According to r2SCAN-L, a neutral F vacancy (site 3 of 3) in CrF5 [C2/c] (36-atom cell, Cr-rich) (remark: doubtful: it includes the strain energy of another functional's geometry) has a ΔE_f of -2.0 eV.